Computed values

At the HSE06 level, O vacancy near the amorphous SiO$_2$/amorphous InGaZnO$_4$ interface (model 2) (6.6 Å into the amorphous InGaZnO4 from interface 1, at a site bonded to 3 Ga + 1 In) (remark: one site in one model) shows a net spin moment, q = +2 of 0.00 μB and a d$_{min}$(Ga-In) across the vacancy, q = +2 of 3.58 angstrom.

According to HSE06, defect complex of an oxygen vacancy and an added hydrogen atom near the a-Al$_2$O$_3$/a-SiO$_2$ heterointerface (0.6 Å into the amorphous Al2O3 from interface 1) (remark: one site in one model) has a net spin moment, q = 0 of 1 μB, a minimum bond length at the H atom (H–Si bond), charge state 0 of 1.505 angstrom, an IAO charge on the hydrogen atom (q = 0) of -0.17 e and a maximum Hirshfeld spin moment on a single atom (Al), charge state 0 of 0.34 μB.

According to r2SCAN, an extra Li atom in amorphous SiOₓ with x = 1.75 (charge +1, mean over cells) (remark: the glass is a bond-switching model) has a M$_{tot}$ (migration transition state) of 0 μB, a NN distance of Li (migration transition state, TS) of 1.90 angstrom and a distortion energy of the amorphous matrix at the saddle point for migration of 0.70 eV.

At the HSE06 level, a Ga dangling bond (backed by three N) with added F near the interface of SiO2 on the polar faces of GaN (0.6 Å into the GaN from interface 1, the Ga face, (0001), of GaN against SiO2) (remark: one site in one model) shows a net spin moment, q = 0 of 0.00 μB, a minimum bond length at the F atom (F–Ga bond), charge state 0 of 1.779 angstrom and an IAO charge on the fluorine atom (q = 0) of -0.54 e.

At the HSE06 level, V_O near the interfaces of a HfO$_2$/SiO$_2$ bilayer on Si(110) (2.5 Å into the amorphous SiO2 from interface 1, the upper (110) face of Si against SiO2, at a site bonded to 2 Si) (remark: one site in one model) shows a net spin moment, q = +1 of 1 μB, a nearest Si–Si spacing across the vacancy for q = +1 of 3.60 angstrom and a maximum Hirshfeld spin moment on a single atom (Si), charge state +1 of 0.59 μB.

According to HSE06, an N vacancy complexed with added oxygen near the interface of a Si$_3$N$_4$ film with its Si(001) substrate (0.1 Å into the Si from interface 1) (remark: one site in one model) has a net spin moment, q = +1 of 0.00 μB, a minimum bond length at the O atom (O–Si bond), charge state +1 of 1.673 angstrom and an IAO charge on the oxygen atom (q = +1) of -0.90 e.

According to HSE06, a Si dangling bond (backed by three N) near the interface of SiO2 on Si3N4 (model 2) (2.4 Å into the amorphous Si3N4 from interface 2) (remark: one site in one model) has a net spin moment, q = -1 of 0.00 μB, a minimum bond length at the Si atom (Si–N bond), charge state -1 of 1.869 angstrom and an IAO charge on the silicon atom (q = -1) of 0.57 e.

According to HSE06, a Si vacancy near the interface of HfO2/SiO2 on Si0.75Ge0.25(001) strained to Si (1.7 Å into the Si0.75Ge0.25 from interface 1, the upper (001) face of Si0.75Ge0.25 against SiO2, at a site bonded to 1 Ge + 3 Si) (remark: one site in one model) has a net spin moment, q = 0 of 0.00 μB and a d$_{min}$(Si-Ge) across the vacancy, q = 0 of 3.07 angstrom.

At the HSE06 level, N on S's site in free-standing monolayer WS2 (2H) under 4% biaxial tension (remark: such sites, shapes and spins missed their lab check) shows a total magnetic moment (spin only) in charge state +1 of 0.0 μB, a d(N–W) to the nearest neighbour at q = +1 of 2.01 angstrom, a Bader charge of the N atom in charge state +1 of -1.28 e, a total magnetic moment (spin only) in charge state 0 of 1 μB, a d(N–W) to the nearest neighbour at q = 0 of 2.02 angstrom and a Bader charge of the N atom in charge state 0 of -1.28 e.

At the HSE06 level, an N dangling bond (backed by two Al and one Ga) near the interface of SiO$_2$ on the polar faces of Al$_{0.25}$Ga$_{0.75}$N (1.0 Å into the Al0.25Ga0.75N from interface 2, the N face, (000-1), of Al0.25Ga0.75N against SiO2) (remark: one site in one model) shows a net spin moment, q = -1 of 0.00 μB, a minimum bond length at the N atom (N–Al bond), charge state -1 of 1.797 angstrom and an IAO charge on the nitrogen atom (q = -1) of -1.06 e.

At the HSE06 level, Se-for-Sn substitution in a freestanding 1T-phase SnSe$_2$ monolayer (remark: such sites, shapes and spins missed their lab check) shows a total magnetic moment (spin only) in charge state +2 of 0.0 μB, a total magnetic moment (spin only) in charge state +1 of 1 μB, a total magnetic moment (spin only) in charge state 0 of 0.0 μB and a total magnetic moment (spin only) in charge state -1 of 1 μB.

At the HSE06 level, the hydrogen-decorated oxygen vacancy close to the a-Al$_2$O$_3$/bixbyite-In$_2$O$_3$(001) interface (7.3 Å into the bixbyite In2O3 from interface 1) (remark: one site in one model; the passivant doesn't stay bonded at the defect; its depth differs with its charge) shows a net spin moment, q = +3 of 0.00 μB, a minimum bond length at the H atom (H–O bond), charge state +3 of 1.002 angstrom and an IAO charge on the hydrogen atom (q = +3) of 0.37 e.

According to r2SCAN+rVV10, free-standing pristine monolayer 1H-MoS2 (in a periodic sheet of 81 atoms) has a net magnetic moment of 0.00 μB and a radius of the widest straight channel through the sheet (to the nuclei) of 1.83 Å.

At the rev-vdW-DF2 on r2SCAN+rVV10 geometries level, atomic nitrogen (one atom) on a pristine freestanding monolayer h-BN nanosheet (at the transition state for passing through) (remark: bonds of the sheet break open; changing places with one of the sheet's atoms may be far easier; changing places with one of the sheet's atoms is probably far easier) shows a net magnetic moment of 1 μB.

At the HSE06 level, defect complex of an indium vacancy and an added hydrogen atom near the a-Al$_2$O$_3$/a-In$_3$GaZn$_2$O$_8$ heterointerface (2.3 Å into the amorphous In3GaZn2O8 from interface 1) (remark: one site in one model) shows a net spin moment, q = 0 of 0.00 μB, a minimum bond length at the H atom (H–O bond), charge state 0 of 0.987 angstrom and an IAO charge on the hydrogen atom (q = 0) of 0.37 e.

At the HSE06 level, an O vacancy with added N near the interface of amorphous Al2O3 on amorphous InGa3Zn2O8 (1.2 Å into the amorphous Al2O3 from interface 1) (remark: one site in one model) shows a net spin moment, q = +2 of 1 μB, a minimum bond length at the N atom (N–O bond), charge state +2 of 1.352 angstrom, an IAO charge on the nitrogen atom (q = +2) of -0.32 e and a maximum Hirshfeld spin moment on a single atom (N), charge state +2 of 0.62 μB.